Computed values

formula & symmetry & functional & highest lattice vibrational frequency [cm-1] & first moment of the normalized phonon density of states [cm-1] & first-moment Debye temperature [K] & largest phonon band gap [cm-1] & zero-point energy [meV atom⁻¹] & heat capacity per unit mass at constant volume and 298 K [J/(g K)] \\
\hline
SrPt2 & Fd-3m & DFT (r2SCAN) & 190 & 111 & 213 & 0 & 20.7 & 0.153 \\